crystal, symmetry, case, theory, remark, result
ScIn3Se6, R3, -, r2SCAN meta-GGA, -, formation energy from the elements -0.95 eV atom⁻¹
Ca2BiVO6, Cmc2_1, -, HSE06 hybrid DFT, -, formation energy from the elements -2.54 eV atom⁻¹
Y5Ga3, P6_3/mcm, -, r2SCAN meta-GGA, -, contribution of {0001} to the surface area of the equilibrium crystal shape (ECS) 1.6 %
CdSn2As2, I41/amd, elements: metals, r2SCAN+rVV10, -, formation energy of the most stable exchange antisite pair 0.34 eV
HfTa3C4 (100), Pm-3m, -, RPBE, -, DFT-RPBE adsorption energy E_ad of molecularly adsorbed H2O -0.40 eV
ZrP, Fm-3m, -, r2SCAN+rVV10, -, formation energy from the elements -1.53 eV atom⁻¹
CaPdIn4, Cmcm, -, r2SCAN meta-GGA, -, volume per atom 23.6 A^3/atom
Mg8CoPd40Sb7, I4/mmm, -, r2SCAN meta-GGA, the magnetic order is undecided, maximum local magnetic moment 2.34 Bohr magnetons; magnetization 0.04 T; unsigned degree of spin polarisation at E_F 1 %
ZrP2Se6, R3, -, r2SCAN+rVV10, -, magnetization M 0.00 Bohr magnetons per atom
ScTi2Al5, I4/mmm, interstitial N, r2SCAN meta-GGA, -, N binding energy (one added atom) 1.96 eV; volume change on inserting one N atom 3.5 Å³; N-induced change in net cell magnetic moment (one atom added) 1.66 Bohr magnetons
Re2N, P6_3/mmc, -, r2SCAN meta-GGA, -, calculated density 18.74 g/cm³; energy above the lowest-energy combination of other phases 41 meV per atom; cohesive energy (E_coh) 6.68 eV atom⁻¹; density of states at the Fermi energy 0.33 per eV per atom
Ti3GeO8, C222, -, r2SCAN meta-GGA, -, shear modulus 69 GPa; Young's modulus 185 GPa
Mg3HgS4, P-43m, Va_Hg×, r2SCAN meta-GGA, -, change in net spin moment caused by a single vacancy 2 Bohr magnetons
KSn(SO4)F, P-1, -, G0W0 from r2SCAN, -, quasi-particle gap from single-shot GW 6.31 eV
TiMo7(P2O7)8, P-1, -, r2SCAN+U, -, formation energy from the elements -2.39 eV atom⁻¹
Tl4HgI6, P4/mnc, -, r2SCAN+rVV10, -, computed band gap 1.33 eV
Cu2ZnSiSe4, Pmn21, -, r2SCAN meta-GGA, -, volume per atom 21.1 A^3/atom
Rb2Ti4O9, C2/m, -, r2SCAN meta-GGA, -, calculated density 4.02 g/cm³; energy above the lowest-energy combination of other phases -7 meV per atom; cohesive energy (E_coh) 6.15 eV atom⁻¹
Ni5Cu3, R-3m, -, r2SCAN meta-GGA, -, magnetization M 0.34 Bohr magnetons per atom
Ti2AuBe2, P4/mbm, -, r2SCAN meta-GGA, -, volume per atom 13.2 A^3/atom
GaSi3C3N, Pm, He_i, r2SCAN meta-GGA, in a cell of 16 atoms, He binding energy (one added atom) -2.25 eV; volume change on inserting one He atom 3.4 Å³
Nb2S, C2/m, -, r2SCAN meta-GGA, -, volume per atom 17.7 A^3/atom
K2MgSnTe4, I-42m, -, r2SCAN meta-GGA, -, K_0 19 GPa
Y20MnSi11, Amm2, -, DFT-LDA, -, volume per atom 23.1 A^3/atom